Computed values

AlNiSr2 (R3m)
functional: HISS+SOC
D(E) averaged from about 0.2 eV below to about 0.2 eV above EF: 0.689 states/eV per atom
Fermi velocity averaged over the Fermi surface: 4.657 10⁵ m/s

Cu2CdSnS2Te2 (Fmm2)
functional: r2SCAN
cell volume per atom: 25.5 Å³ per atom